Calculated properties

* tetragonal AuLiLu₂O₂Te₂ in P-4m2, no. 115: hybrid DFT (HSE06) calculated smallest direct gap 1.729 eV
* AcOH in R-3m: DFT (r2SCAN) calculated smallest direct gap 3.997 eV